A neutral vacancy on the Si sublattice (site 2 of 2) in α-silicon nitride (N-rich limit, 28-atom supercell) was studied in PBEsol, where its formation energy equals 9.16 eV.